Calculated properties

## AgTe3 in P4/mmm, #123, face: (0 0 1)
a learned potential, on slabs that it relaxed and DFT didn't results
mean surface energy of the equilibrium shape, from slabs that a learned potential relaxed and DFT didn't: 0.36 J/m²
share of the equilibrium shape on its main form of face, from slabs that a learned potential relaxed and DFT didn't: 56 %
flatness of the equilibrium shape, from slabs that a learned potential relaxed and DFT didn't: 1.12
elongation of the equilibrium shape, from slabs that a learned potential relaxed and DFT didn't: 1
sphericity of the equilibrium shape, from slabs that a learned potential relaxed and DFT didn't: 0.94
share of the equilibrium shape on {001}, from slabs that a learned potential relaxed and DFT didn't: 0.0 %

## BaCaF4 in R-3m, #166
a learned potential, on slabs that it relaxed and DFT didn't results
mean surface energy of the equilibrium shape, from slabs that a learned potential relaxed and DFT didn't: 0.36 J/m²
share of the equilibrium shape on its main form of face, from slabs that a learned potential relaxed and DFT didn't: 89 %
flatness of the equilibrium shape, from slabs that a learned potential relaxed and DFT didn't: 1
elongation of the equilibrium shape, from slabs that a learned potential relaxed and DFT didn't: 1.43
sphericity of the equilibrium shape, from slabs that a learned potential relaxed and DFT didn't: 0.82

## Ba2Pt2BCl2 in I4/mmm, #139
a learned potential, on slabs that it relaxed and DFT didn't results
mean surface energy of the equilibrium shape, from slabs that a learned potential relaxed and DFT didn't: 0.52 J/m²
share of the equilibrium shape on its main form of face, from slabs that a learned potential relaxed and DFT didn't: 55 %
flatness of the equilibrium shape, from slabs that a learned potential relaxed and DFT didn't: 2.97
elongation of the equilibrium shape, from slabs that a learned potential relaxed and DFT didn't: 1
sphericity of the equilibrium shape, from slabs that a learned potential relaxed and DFT didn't: 0.78

## CuScS2 in P3m1, #156, face: (0 0 1)
a learned potential, on slabs that it relaxed and DFT didn't results
mean surface energy of the equilibrium shape, from slabs that a learned potential relaxed and DFT didn't: 0.72 J/m²
share of the equilibrium shape on its main form of face, from slabs that a learned potential relaxed and DFT didn't: 57 %
flatness of the equilibrium shape, from slabs that a learned potential relaxed and DFT didn't: 1.15
elongation of the equilibrium shape, from slabs that a learned potential relaxed and DFT didn't: 1
sphericity of the equilibrium shape, from slabs that a learned potential relaxed and DFT didn't: 0.89
share of the equilibrium shape on {001}, from slabs that a learned potential relaxed and DFT didn't: 4 %